Simulation summary

crystal  symmetry  system  method  remark  result  measured
W7Mo  P-4m2  -  r²SCAN  -  DOS near E_F (about ±0.2 eV) 0.303 states/eV per atom  -
TiNbCu4Al2  P4/mmm  -  revTPSS  -  DOS near E_F (about ±0.2 eV) 0.494 states/eV per atom  -
TiCo2Pd  P4mm  -  GGA-PBEsol  -  DOS near E_F (about ±0.2 eV) 1.101 states/eV per atom; average v_F 2.135 10⁵ m/s; near-E_F spin polarization -25.29 %; largest on-site spin moment 1.942 μB  -
face-centered cubic molybdenum  -  -  r²SCAN  -  DOS near E_F (about ±0.2 eV) 1.192 states/eV per atom; average v_F 5.547 10⁵ m/s  -
FeNiB2  I-4m2  -  SCAN  -  DOS near E_F (about ±0.2 eV) 0.447 states/eV per atom; near-E_F spin polarization 12.54 %; largest on-site spin moment 1.628 μB  -
PtPb4  P4/nbm  under an applied pressure of 3 GPa  SCAN  doubtful: the k-mesh, or the interpolation on it, may be too coarse  DOS near E_F (about ±0.2 eV) 0.435 states/eV per atom  -
TiCo2Al2  I4mm  +2% uniaxial strain parallel to [100]  GGA-PBE  -  DOS near E_F (about ±0.2 eV) 0.758 states/eV per atom  -
AuInAsCl  P3m1  -  PBE+D3(BJ)  -  DOS near E_F (about ±0.2 eV) 0.446 states/eV per atom; average v_F 4.023 10⁵ m/s  -
LaPd2Ge2  I4/mmm  -4.5% uniaxial strain along [001], other dimensions held  LDA  -  DOS near E_F (about ±0.2 eV) 0.495 states/eV per atom  -
TiNbWC3  P3m1  -  GGA-PBEsol  -  DOS near E_F (about ±0.2 eV) 0.367 states/eV per atom  -
MoSnHfSe6  P3m1  -  LDA  -  DOS near E_F (about ±0.2 eV) 0.252 states/eV per atom  -
LiTaNCl  P-6m2  -  r²SCAN  -  DOS near E_F (about ±0.2 eV) 0.500 states/eV per atom  -
FeB-type titanium monosilicide  -  +2% uniaxial strain parallel to [100]  GGA-PBEsol  -  DOS near E_F (about ±0.2 eV) 0.330 states/eV per atom  -
TaNbCN  Cm  +2.4% uniaxial strain parallel to [100]  GGA-PBE  -  DOS near E_F (about ±0.2 eV) 0.535 states/eV per atom; average v_F 3.285 10⁵ m/s; ΔE vs. the undeformed cell 8.115 meV per atom; uniaxial stress (tension positive) 9.591 GPa  -
Sr2ZrRuO6  C2/m  -0.75% uniaxial strain parallel to [100]  GGA-PBEsol  -  DOS near E_F (about ±0.2 eV) 0.258 states/eV per atom; near-E_F spin polarization -94.83 %; largest on-site spin moment 1.060 μB; ΔE vs. the undeformed cell 0.452 meV per atom; uniaxial stress (tension positive) -1.451 GPa  -
La2CuTiSe6  Fm-3m  -  RPBE  -  DOS near E_F (about ±0.2 eV) 0.341 states/eV per atom  -
Ga3AsSb2  P3m1  (0001) plane strained biaxially by +2%  PBE+D4  -  DOS near E_F (about ±0.2 eV) 0.041 states/eV per atom  -
WReS4  P-6m2  -  LDA  -  DOS near E_F (about ±0.2 eV) 0.534 states/eV per atom  -
In2NSb  P4/mmm  -  GGA-PBEsol  -  DOS near E_F (about ±0.2 eV) 0.580 states/eV per atom; average v_F 5.341 10⁵ m/s  -
MgSnSeTe  P-6m2  -  LDA  -  DOS near E_F (about ±0.2 eV) 0.544 states/eV per atom  -
TaAl  P-6m2  -  GGA-PBEsol  -  DOS near E_F (about ±0.2 eV) 0.509 states/eV per atom; average v_F 5.698 10⁵ m/s  -
fcc platinum  -  -  r²SCAN  -  DOS near E_F (about ±0.2 eV) 1.800 states/eV per atom; average v_F 4.158 10⁵ m/s; directionally averaged bare plasma frequency 8.634 eV; product of resistivity and electron mean free path, averaged over directions 3.665 10⁻¹⁶ Ω m²  plasma energy 5.15 eV (fcc, optical)
PbSnNb2O6  P4/mmm  -  GGA-PBE  -  DOS near E_F (about ±0.2 eV) 0.410 states/eV per atom  -
Au2Te2S  -  sheet  PBE+rVV10L  -  DOS near E_F (about ±0.2 eV) 0.591 states/eV per atom  -